Formula & Space group & System & Functional & Surface energy [J/m2] \\
\hline
Cs2MoOF5 & I4mm & (100) surface plane, film 9.7 angstroms in thickness & DFT (r2SCAN) & 0.1 \\